DFT results

[r2SCAN with spin-orbit coupling, by independent particles and with the shift to HSE06's gap] monoclinic Ge2ICl3 (space group #8), gap: HSE06, wavelength: 589, thickness: 500: difference in optical absorption threshold between polarizations including spin-orbit interaction = 1.60 eV, solar cell efficiency limit η_max at 500 nm absorber thickness including spin-orbit interaction = 27.1 %, ε_∞ (IPA+SOC) = 4.60
[r2SCAN with spin-orbit coupling, by independent particles and with the shift to r2SCAN+rVV10's gap] orthorhombic K3Cu3P2 (space group #63), gap: own, wavelength: 589, thickness: 500: difference in optical absorption threshold between polarizations including spin-orbit interaction = 0.56 eV, solar cell efficiency limit η_max at 500 nm absorber thickness including spin-orbit interaction = 21.9 %, ε_∞ (IPA+SOC) = 7.60
[r2SCAN with spin-orbit coupling, by independent particles and with the shift to HSE06's gap] tetragonal Sr3YSbTe3 (space group #123), gap: HSE06, wavelength: 589, thickness: 500: difference in optical absorption threshold between polarizations including spin-orbit interaction = 1.40 eV, solar cell efficiency limit η_max at 500 nm absorber thickness including spin-orbit interaction = 13.1 %, ε_∞ (IPA+SOC) = 8.68
[r2SCAN with spin-orbit coupling, by independent particles and with the shift to HSE06's gap] orthorhombic AgTe (space group #62), gap: HSE06, wavelength: 589, thickness: 30: difference in optical absorption threshold between polarizations including spin-orbit interaction = 0.34 eV, absorption coefficient α at λ = 589 nm (SOC included) = 64.79 per μm, solar cell efficiency limit η_max at 30 nm absorber thickness including spin-orbit interaction = 16.2 %, ε_∞ (IPA+SOC) = 18.60
[r2SCAN with spin-orbit coupling, by independent particles and with the shift to HSE06's gap] orthorhombic Sr4SnTe5 (space group #44), gap: HSE06, wavelength: 589, thickness: 500: difference in optical absorption threshold between polarizations including spin-orbit interaction = 1.43 eV, solar cell efficiency limit η_max at 500 nm absorber thickness including spin-orbit interaction = 31.3 %, ε_∞ (IPA+SOC) = 7.85
[r2SCAN with spin-orbit coupling, by independent particles and with the shift to G0W0's gap] orthorhombic Bi2Se3 (space group #62), gap: G0W0, wavelength: 589, thickness: 500: difference in optical absorption threshold between polarizations including spin-orbit interaction = 0.15 eV, absorption coefficient α at λ = 589 nm (SOC included) = 43.95 per μm, solar cell efficiency limit η_max at 500 nm absorber thickness including spin-orbit interaction = 31.4 %, ε_∞ (IPA+SOC) = 17.36
[r2SCAN with spin-orbit coupling, by independent particles and with the shift to HSE06's gap] trigonal Ca4AsCl5 (space group #164), gap: HSE06, wavelength: 589, thickness: 500: difference in optical absorption threshold between polarizations including spin-orbit interaction = 0.02 eV, absorption coefficient α at λ = 589 nm (SOC included) = 0.00 per μm, solar cell efficiency limit η_max at 500 nm absorber thickness including spin-orbit interaction = 4.1 %, ε_∞ (IPA+SOC) = 3.54, Abbe number ν_d with spin-orbit interaction included = 11.3